Calculations on GaNiAu4 [Cmmm] with GGA-PBEsol (remark: without LO-TO splitting) yield a highest optical phonon frequency at Γ of 196 cm-1.